DFT results

Within r2SCAN, calcite-type GaBO3 [No. 167] (temperature: 300) is found to have a LTC in the direction of easiest heat flow at room temperature from the phonon Boltzmann equation at the r2SCAN level of 17.53 W/(m·K), a κ_L (avg., isotopically pure, 300 K, r2SCAN-BTE) of 17.48 W/(m·K), a four-phonon contribution to the total scattering rate of heat-carrying phonons at room temperature (BTE, r2SCAN) of 2.8 %, a mean free path above which phonons carry half of the heat at room temperature (Boltzmann transport, r²SCAN) of 39.0 nm, a lattice contribution to the thermal conductivity along a at room temperature (Boltzmann transport, r2SCAN functional) of 16.95 W/(m·K) and a κ_lat,b (300 K, BTE, r2SCAN) of 16.95 W/(m·K). Within r2SCAN, Reuss's bound at 300 K, Lu2ZrO5 [No. 63] is found to have a r2SCAN Reuss-averaged bulk modulus at room temperature of 155.1 GPa. Li5Sc4TiIr4TlSn5 [No. 82] was studied in r2SCANh, where its E_f equals -0.8 eV atom⁻¹. Within r2SCAN, Nb2MoSe [P4/nmm] is found to have a room-temperature resistivity of 80 μΩ·cm. Within r2SCAN, CaAsPO6(10-11) surface [No. 188] is found to have a surface energy γ of 0.8 J/m2. The (01-18) surface of MgCdS2 [R3m] was studied in r2SCAN+rVV10, where its surface energy γ equals 0.7 J/m2. Within r2SCAN+DMFT at 600 K with a fixed double counting, paramagnetic, with an assumed rate for phonons, Mn5Fe2H13 [No. 146] (double counting: fixed, bands: r2scan, kelvin: 600) is found to have a ρ_DMFT(600 K) of 840 μΩ·cm and a thermopower S (DMFT, PM phase, 600 K) of -109 μV K⁻¹. Ca2AlGeO6 [No. 14] was studied in r2SCAN+rVV10, where its transport spin polarization (negative if minority spins dominate) equals -98 %, its √⟨v_F²⟩ equals 2.17 10⁵ m/s, its min. plasma freq. over all directions equals 1.98 eV, its ρλ product equals 28.0 10⁻¹⁶ Ω m², its ρλ along the best axis equals 26.4 10⁻¹⁶ Ω m² and its resistivity–mean free path product along the least favorable axis equals 29.3 10⁻¹⁶ Ω m².